According to SevenNet-l3i5 (machine-learned potential), CaRuPtSi2 (I-4m2) has a ΔH_f of -0.85 eV per atom. According to r²SCAN, Mg3CdZn2S6 (Cm) has a ΔH_f of -1.28 eV per atom. At the PET-OMat-S (machine-learned potential) level, Zr5CrN6 (C2/m) (remark: not the ground state) shows a ΔH_f of -1.53 eV per atom. At the r2SCAN+rVV10 level, Pb3Fe2O4Cl2 (I4/mmm) shows a ΔH_f of -1.27 eV per atom. According to PET-OMat-S (machine-learned potential), Pd5Cd (C2/m) has a ΔH_f of -0.18 eV per atom. At the r²SCAN level, Sr2LaNbO6 (C2/m) shows a ΔH_f of -3.33 eV per atom. At the PET-MAD-S 1.6 (machine-learned potential) level, HfTiNbSn (P4mm) shows a ΔH_f of -0.24 eV per atom. At the MS-PBEl level, Pb2Cd3SnTe6 (P3m1) shows a ΔH_f of -0.30 eV per atom. At the PBEsol level, Cd3Al2O6 (R3m) shows a ΔH_f of -1.77 eV per atom. At the MACE-MPA-0 (machine-learned potential) level, LaPb (Pm-3m) shows a ΔH_f of -0.52 eV per atom. According to SCAN+rVV10, KSrSb (P6_3/mmc) has a ΔH_f of -0.90 eV per atom. According to RPA@r2SCAN, Zr2HgSn (P4/mmm) has a ΔH_f of -0.36 eV per atom. At the PBEsol level, Nb2Co2GeSi (Pmc21) shows a ΔH_f of -0.68 eV per atom. According to HSE06, Pb2CdSnTe4 (Cmme) (remark: doubtful: it includes the strain energy of another functional's geometry) has a ΔH_f of -0.39 eV per atom. At the LAK level, Zr4ZnC2Bi (P-6m2) shows a ΔH_f of -0.59 eV per atom. According to r²SCAN, Sr2CdAg4Ga3 (P-4m2) has a ΔH_f of -0.30 eV per atom. At the WC level, CaLa2MnO6 (R-3) shows a ΔH_f of -3.07 eV per atom. At the SCAN level, Ni7GeAs2 (I4/mmm) shows a ΔH_f of -0.28 eV per atom. At the r2SCAN+D3(BJ) level, LiCdI3 (C2/m) shows a ΔH_f of -1.17 eV per atom. At the LDA level, Nb3Pt2 (I4/mmm) (remark: doubtful: it includes the strain energy of another functional's geometry) shows a ΔH_f of -0.42 eV per atom. According to PET-OMat-S (machine-learned potential), Mn2Au4Cu3 (C2/m) has a ΔH_f of -0.07 eV per atom. According to PBEsol, CaLa2PbO6 (R-3) has a ΔH_f of -2.66 eV per atom. At the rVV10 level, SnTiMoSe6 (P3m1) shows a ΔH_f of -0.52 eV per atom. According to PBEsol, Sn5C (Fmmm) has a ΔH_f of 0.69 eV per atom.